| Crystal | Space group | Theory | Result | experiment |
|---|---|---|---|---|
| manganese dioxide | No. 166 | r2SCAN+U+rVV10 shifted to the HSE06 gap | zero-frequency electronic refractive index 2.49; high-frequency dielectric constant ε∞ 6.18; n at 589 nm 2.64; Δn (long-wavelength limit) 0.510; refractive-index anisotropy at 589 nm 0.584; V-number 13 | MnO2 (phase not stated): refractive index = 2.25 (at 589 nm) |
| Bi3LuO6 | No. 148 | r2SCAN shifted to the HSE06 gap | zero-frequency electronic refractive index 2.26; high-frequency dielectric constant ε∞ 5.13; n at 589 nm 2.36; Δn (long-wavelength limit) 0.066; refractive-index anisotropy at 589 nm 0.097; V-number 17 | - |
| Cl6CrCsSc | No. 5 | r2SCAN+U+rVV10 shifted to the HSE06 gap | zero-frequency electronic refractive index 1.66; high-frequency dielectric constant ε∞ 2.77; n at 589 nm 1.69; Δn (long-wavelength limit) 0.037; refractive-index anisotropy at 589 nm 0.043; V-number 35 | - |
| Na2O2Pd | No. 71 | r2SCAN shifted to the HSE06 gap | zero-frequency electronic refractive index 1.99; high-frequency dielectric constant ε∞ 3.98; n at 589 nm 2.07; Δn (long-wavelength limit) 0.244; refractive-index anisotropy at 589 nm 0.268; V-number 18 | - |
| AlCaOP | No. 26 | r2SCAN shifted to the HSE06 gap | zero-frequency electronic refractive index 2.23; high-frequency dielectric constant ε∞ 4.98; n at 589 nm 2.36; Δn (long-wavelength limit) 0.122; refractive-index anisotropy at 589 nm 0.158; V-number 13 | - |
| BaNiO6Se2 | No. 15 | r2SCAN+U shifted to the HSE06 gap | zero-frequency electronic refractive index 1.85; high-frequency dielectric constant ε∞ 3.43; n at 589 nm 1.90; Δn (long-wavelength limit) 0.074; refractive-index anisotropy at 589 nm 0.076; V-number 26 | - |
| Mo3O12Sr4Ti | No. 10 | r2SCAN+U shifted to the HSE06 gap | zero-frequency electronic refractive index 2.69; high-frequency dielectric constant ε∞ 7.25; n at 589 nm 2.11; Δn (long-wavelength limit) 0.320; refractive-index anisotropy at 589 nm 1.388; direct absorption edge (α = 1 μm⁻¹) 1.26 eV | - |
| Mg4N12P6Se | No. 217 | r2SCAN shifted to the HSE06 gap | zero-frequency electronic refractive index 1.92; high-frequency dielectric constant ε∞ 3.67; n at 589 nm 1.95; V-number 45; direct absorption edge (α = 1 μm⁻¹) 6.49 eV; calculated absorption onset energy minus bandgap 0.19 eV | - |
| AgF6Ru | No. 163 | r2SCAN shifted to the HSE06 gap | zero-frequency electronic refractive index 2.05; high-frequency dielectric constant ε∞ 4.21; n at 589 nm 3.92; Δn (long-wavelength limit) 0.127; refractive-index anisotropy at 589 nm 0.447; direct absorption edge (α = 1 μm⁻¹) 2.08 eV | - |
| BaZr3O4F6 | Fm-3m | r2SCAN shifted to the HSE06 gap | zero-frequency electronic refractive index 1.85; high-frequency dielectric constant ε∞ 3.42; n at 589 nm 1.87; V-number 55; direct absorption edge (α = 1 μm⁻¹) 6.80 eV; calculated absorption onset energy minus bandgap 0.63 eV | - |
| TeSe2 | C2 | r2SCAN+rVV10 shifted to the HSE06 gap | zero-frequency electronic refractive index 3.85; high-frequency dielectric constant ε∞ 14.8; n at 589 nm 4.55; Δn (long-wavelength limit) 0.815; refractive-index anisotropy at 589 nm 1.192; direct absorption edge (α = 1 μm⁻¹) 1.26 eV | - |
| Ca2CdF8Sr | No. 47 | r2SCAN shifted to the HSE06 gap | zero-frequency electronic refractive index 1.49; high-frequency dielectric constant ε∞ 2.23; n at 589 nm 1.50; Δn (long-wavelength limit) 0.002; refractive-index anisotropy at 589 nm 0.002; V-number 92 | - |
| AgVOF4 | P21/c | r2SCAN shifted to the HSE06 gap | zero-frequency electronic refractive index 1.90; high-frequency dielectric constant ε∞ 3.61; n at 589 nm 1.98; Δn (long-wavelength limit) 0.109; refractive-index anisotropy at 589 nm 0.123; V-number 14 | - |
| Br6HgTl4 | No. 128 | r2SCAN+rVV10 shifted to the HSE06 gap | zero-frequency electronic refractive index 2.29; high-frequency dielectric constant ε∞ 5.23; n at 589 nm 2.41; Δn (long-wavelength limit) 0.070; refractive-index anisotropy at 589 nm 0.083; direct absorption edge (α = 1 μm⁻¹) 3.03 eV | - |
| RaWO4 | I41/a | r2SCAN shifted to the HSE06 gap | zero-frequency electronic refractive index 1.86; high-frequency dielectric constant ε∞ 3.46; n at 589 nm 1.89; Δn (long-wavelength limit) 0.019; refractive-index anisotropy at 589 nm 0.021; V-number 43 | - |
| Ag2F8Ni3 | No. 12 | r2SCAN+U shifted to the HSE06 gap | zero-frequency electronic refractive index 1.57; high-frequency dielectric constant ε∞ 2.46; n at 589 nm 1.58; Δn (long-wavelength limit) 0.009; refractive-index anisotropy at 589 nm 0.009; V-number 55 | - |
| CsCu2I3 | No. 63 | r2SCAN+rVV10 shifted to the HSE06 gap | zero-frequency electronic refractive index 2.07; high-frequency dielectric constant ε∞ 4.26; n at 589 nm 2.14; Δn (long-wavelength limit) 0.031; refractive-index anisotropy at 589 nm 0.032; V-number 20 | - |
| CoF2S6 | No. 2 | r2SCAN+rVV10 shifted to the HSE06 gap | zero-frequency electronic refractive index 2.28; high-frequency dielectric constant ε∞ 5.20; n at 589 nm 2.38; Δn (long-wavelength limit) 0.473; refractive-index anisotropy at 589 nm 0.550; direct absorption edge (α = 1 μm⁻¹) 3.21 eV | - |
| Gd2TiO5 | P21/c | r2SCAN shifted to the HSE06 gap | zero-frequency electronic refractive index 1.98; high-frequency dielectric constant ε∞ 3.92; n at 589 nm 2.02; Δn (long-wavelength limit) 0.109; refractive-index anisotropy at 589 nm 0.117; V-number 39 | - |
| LaRh2Sb2Ta | No. 31 | r2SCAN shifted to the HSE06 gap | zero-frequency electronic refractive index 4.12; high-frequency dielectric constant ε∞ 17.0; n at 589 nm 4.83; Δn (long-wavelength limit) 0.121; refractive-index anisotropy at 589 nm 0.391; direct absorption edge (α = 1 μm⁻¹) 1.24 eV | - |
| Bi2O2S | I4/mmm | r2SCAN shifted to the HSE06 gap + spin-orbit coupling | zero-frequency electronic refractive index 3.19; high-frequency dielectric constant ε∞ 10.2; n at 589 nm 4.04; Δn (long-wavelength limit) 0.311; refractive-index anisotropy at 589 nm 0.855; direct absorption edge (α = 1 μm⁻¹) 2.04 eV | - |
| Bi6SiTe10 | No. 166 | r2SCAN+rVV10 shifted to the HSE06 gap | zero-frequency electronic refractive index 5.29; high-frequency dielectric constant ε∞ 28.0; n at 589 nm 6.32; Δn (long-wavelength limit) 0.248; refractive-index anisotropy at 589 nm 0.399; direct absorption edge (α = 1 μm⁻¹) 1.04 eV | - |
| F3Xe | No. 14 | r2SCAN+rVV10 shifted to the HSE06 gap | zero-frequency electronic refractive index 1.74; high-frequency dielectric constant ε∞ 3.02; n at 589 nm 1.77; Δn (long-wavelength limit) 0.156; refractive-index anisotropy at 589 nm 0.167; V-number 29 | - |
| BeO4RaSi | No. 8 | r2SCAN shifted to the HSE06 gap | zero-frequency electronic refractive index 1.67; high-frequency dielectric constant ε∞ 2.78; n at 589 nm 1.68; Δn (long-wavelength limit) 0.007; refractive-index anisotropy at 589 nm 0.008; V-number 70 | - |
| AsBiOSr4 | No. 107 | r2SCAN shifted to the HSE06 gap + spin-orbit coupling | zero-frequency electronic refractive index 2.73; high-frequency dielectric constant ε∞ 7.47; n at 589 nm 3.20; Δn (long-wavelength limit) 0.076; refractive-index anisotropy at 589 nm 0.016; direct absorption edge (α = 1 μm⁻¹) 1.38 eV | - |
| Bi2Na2Rb3Tl | No. 156 | r2SCAN+rVV10 shifted to the HSE06 gap | zero-frequency electronic refractive index 3.33; high-frequency dielectric constant ε∞ 11.1; n at 589 nm 3.21; Δn (long-wavelength limit) 0.031; refractive-index anisotropy at 589 nm 0.538; direct absorption edge (α = 1 μm⁻¹) 1.11 eV | - |
| CuNaS3Ti | No. 62 | r2SCAN shifted to the HSE06 gap | zero-frequency electronic refractive index 2.97; high-frequency dielectric constant ε∞ 8.82; n at 589 nm 3.67; Δn (long-wavelength limit) 0.601; refractive-index anisotropy at 589 nm 1.541; direct absorption edge (α = 1 μm⁻¹) 1.12 eV | - |
| BaTcF6 | R-3 | r2SCAN shifted to the HSE06 gap | zero-frequency electronic refractive index 1.62; high-frequency dielectric constant ε∞ 2.63; n at 589 nm 1.64; Δn (long-wavelength limit) 0.040; refractive-index anisotropy at 589 nm 0.041; V-number 61 | - |
| RbHf2Br9 | P2/c | r2SCAN+rVV10 shifted to the HSE06 gap | zero-frequency electronic refractive index 1.96; high-frequency dielectric constant ε∞ 3.86; n at 589 nm 2.03; Δn (long-wavelength limit) 0.012; refractive-index anisotropy at 589 nm 0.014; V-number 20 | - |
| GeMoO4 | I41md | r2SCAN+U shifted to the HSE06 gap | zero-frequency electronic refractive index 2.56; high-frequency dielectric constant ε∞ 6.55; n at 589 nm 1.98; Δn (long-wavelength limit) 0.133; refractive-index anisotropy at 589 nm 0.094; direct absorption edge (α = 1 μm⁻¹) 1.15 eV | - |
| Br2HgV | No. 13 | r2SCAN+U+rVV10 shifted to the HSE06 gap | zero-frequency electronic refractive index 2.25; high-frequency dielectric constant ε∞ 5.07; n at 589 nm 2.42; Δn (long-wavelength limit) 0.182; refractive-index anisotropy at 589 nm 0.297; V-number 8.1 | - |
| C2H12N6O6S2Zn | No. 43 | r2SCAN+rVV10 shifted to the HSE06 gap | zero-frequency electronic refractive index 1.59; high-frequency dielectric constant ε∞ 2.54; n at 589 nm 1.61; Δn (long-wavelength limit) 0.045; refractive-index anisotropy at 589 nm 0.047; V-number 49 | - |